Simulation summary

Si dangling bond back-bonded to two Si and one O near the Al2O3/Si(001) interface, 0.6 Å into the Si from interface 2, the lower (001) face of Si against Al2O3, total charge 0, reaction: Si• + NH3 → Si-NH2 + H by RPBE (remark: one path at one site in one model; the bonds that change differ from those named; the released atom ends up bonded, not free; not checked against measurements) => energy of the transition state with respect to the neutral dangling bond plus free NH3 1.21 eV, relative energy of the final state (zero: separated neutral dangling bond and NH3 gas molecule) 0.34 eV